{"compound": "AgSbSe2", "space_group": "#15", "method": "r2SCAN", "energy separation between the two highest valence bands [eV]": 0.16}
{"compound": "C14H18N4O2S2Si", "space_group": "#5", "method": "r²SCAN+rVV10", "energy separation between the two highest valence bands [eV]": 0.25}
{"compound": "Na2Pd(SeO3)2", "space_group": "#12", "method": "r2SCAN", "energy separation between the two highest valence bands [eV]": 0.12}
{"compound": "C15H9BrCl2O", "space_group": "#2", "method": "r²SCAN+rVV10", "energy separation between the two highest valence bands [eV]": 0.05}